Computed values

KSi (space group No. 156); r2SCAN+D3(BJ); theoretical bandgap: 0.00 eV
Fr2AsOCl3F2 (space group No. 8); optB86b-vdW (remark: doubtful: it includes the strain energy of another functional's geometry); energy of mixing ΔE_mix (reference states: Fr2AsOF5 and Fr2AsOCl5, both in space group I4mm): 17.09 meV atom⁻¹